Crystal, Space group, Theory, Remark, Result
LuBiO₃, R3c, r2SCAN, -, atomic volume 15.3 Å³ per atom
CdZn₄Te₅, I4̄, HSE06, -, calculated band-gap energy 2.06 eV
Cs₄ZnP₂, R3̄m, "AMSET without the carriers' screening of phonons (r2SCAN's bands fitted to HSE06's, with spin-orbit coupling)", -, "hole mobility at 600 K (AMSET) 1 cm²/Vs; peak thermoelectric power factor (PF) for holes calculated with AMSET at 600 K 1.5 μW/(cm K²); S (AMSET, p = 10¹⁹ cm⁻³, T = 600 K) 493 uV/K; figure of merit zT at 600 K and optimal hole doping, using an assumed value of κl 0.09; hole drift mobility along the second-best axis at T = 600 K from AMSET 1 cm²/Vs; 1/τ_POP (holes, pure crystal, 600 K) 820.6 per ps"
Ca₂Sn₃O₈, C2/m, "r2SCAN with independent particles and HSE06's gap, where absorption reaches 1 per μm", "by direct transitions alone, 0.39 eV above the indirect gap", photon energy at which the absorption coefficient reaches 1 μm⁻¹ 4.76 eV